1. inverse Heusler Mn2FeAl: GGA-PBEsol (remark: doubtful; without LO-TO splitting) ω_max(Γ) 383 1/cm